rhombohedral InTl₂YBr₆ (space group R3), Cd dopant on an In site, 1 of 4 replaced by r2SCAN+rVV10 (remark: doubtful: it relaxed to a cell whose proportions differ from the given one's by over 8%) → total spin magnetic moment of the cell 1 μB, maximum local spin moment 0.437 μB
tetragonal Ni₂SrSi₂N (space group I4/mmm), neutral Si-on-Ni antisite defect, 30-atom supercell, elemental reference states by SevenNet-l3i5 (machine-learned potential) → defect formation energy 0.83 eV
tetragonal Ni₄Co₃Mo (space group I4/mmm), (100) slab, 8.7 Å thick film by r²SCAN → surface energy γ 2.60 J m⁻²
rhombohedral PdSrF₆ (space group R3̄m), (112̄0) slab, 14.5 Å thick film by optB88-vdW → ionization potential 8.62 eV
MgGd3O (space group R-3m), Cd substituting for Mg, 1 in 6 by r²SCAN → near-Fermi-level density of states (DOS, window half-width ≈ 0.4 eV) 0.747 states/eV per atom, spin polarisation in the vicinity of the Fermi level -0.24 %, total spin magnetic moment of the cell 0.159 μB, maximum local spin moment 7.138 μB
triclinic In₂CaSr₂As₄ (space group P1̄), neutral interstitial O, 36-atom supercell by LDA → theoretical largest energy gap near the Fermi level 0.202 eV, theoretical energy gap between occupied and unoccupied states 0.202 eV
tetragonal Nb₂Ta (space group I4/mmm), (001) slab, 4.9 Å thick film by PBEsol+DMFT → largest long-lived d-shell local moment in the paramagnetic state 0.117 μB, largest instantaneous d-electron local moment 1.784 μB, mass enhancement m*/m 1.123
cubic GaMg₃ (space group Pm3̄m) by HSE06 (remark: doubtful: it includes the strain energy of another functional's geometry) → formation energy -0.07 eV per atom
tetragonal Cr₂PdTe₄ (space group I4₁/amd), Pb dopant on a Cr site, 1 of 8 replaced by GGA-PBEsol → substitution energy 0.41 eV
hexagonal CoIrRu₂ (space group P6̄m2) by HSE03 → near-Fermi-level density of states (DOS, window half-width ≈ 0.4 eV) 0.748 states/eV per atom, maximum local spin moment 2.173 μB
AlB2-type vanadium diboride (space group P6/mmm), La dopant on a vanadium site, 1 of 8 replaced by r²SCAN (remark: doubtful) → substitution energy 6.49 eV
tetragonal Ru₂BaAsP (space group I4mm), Ge dopant on an As site, 1 of 5 replaced by HSE06 → substitution energy 0.78 eV
monoclinic CoAgF₄ (space group P2/m), Ni dopant on a Co site, 1 of 4 replaced by HISS → theoretical energy gap between occupied and unoccupied states 0.865 eV, total spin magnetic moment of the cell 3 μB, maximum local spin moment 3.304 μB
monoclinic W₄VTiN₆ (space group Pm), neutral interstitial C, 24-atom supercell, elemental reference states by r²SCAN (remark: doubtful) → defect formation energy 5.48 eV
tetragonal Mo₂WTiSi₈ (space group P4/mmm), neutral Si vacancy (next to 1 Mo, 5 Si and 4 Ti), 48-atom supercell, elemental reference states by PET-MAD-S 1.6 (machine-learned potential) → defect formation energy 1.93 eV
tetragonal Sn₂Ru (space group I4/mcm) by HISS → elastic stiffness coefficient c33 252.4 GPa, elastic stiffness coefficient c44 78.26 GPa, Poisson's ratio (Hill) 0.275, speed of sound (longitudinal, polycrystalline) 5.094 km s⁻¹, transverse wave speed c_T in a polycrystalline solid 2.836 km s⁻¹, θ_D^el 352.5 K